DFT results

r2SCAN meta-GGA predicts that a neutral vacancy on the La sublattice in La2Cu3ZnAl4 intermetallic [P-4m2] (calculated in a cell of 30 atoms) has a mean outward shift of the defect site's first shell of neighbours of -0.023 Å and a largest shift of a host atom of 0.282 Å.
DFT (PBEsol) predicts that the (100) face of NiPS [Pca21] (10.9 Å thick film) has a density of states within about 0.2 eV of the Fermi level of 0.452 states/eV per atom.
PET-OMat-S (machine-learned potential) gives a neutral vacancy on the Sn sublattice in palladium tin sulfide (Pd3Sn2S2) [I213] (pure-element reservoirs, 28-atom supercell) a formation energy of 1.32 eV.
r2SCAN meta-GGA predicts that the (100) face of MgAuZn2 intermetallic [I-4m2] (8.1 Å thick film) has a surface energy of 1.00 J/m².
r2SCAN+rVV10 gives a neutral vacancy on the Ga sublattice (site 2 of 7) in Ga7P4As2Sb [Cm] (calculated in a cell of 42 atoms) (remark: doubtful: the moment doesn't fit the electron count, so bands are partly filled on this k-mesh) a net spin moment of the cell of 2 μB and a largest spin moment on one atom of 0.352 μB.
r2SCAN+D3(BJ)-ATM predicts that MgZr3Rh4 intermetallic [R-3m] has a formation energy of -0.83 eV per atom.
r2SCAN+SOC predicts that BaLaAu2Zn2 [P-3m1] has a density of states within about 0.4 eV of the Fermi level of 0.651 states/eV per atom.
HSE06 hybrid DFT gives Ag2NiAu intermetallic [Cmmm] a computed band gap of 0.00 eV.